Computed values

* tetragonal HfAu2Ga [P4/mmm, #123]: r²SCAN-L formation energy -0.26 eV/atom
* tetragonal Ti3WIr2 [P4/mmm, #123]: vdW-DF-cx (remark: doubtful: it includes the strain energy of another functional's geometry) formation energy -0.67 eV/atom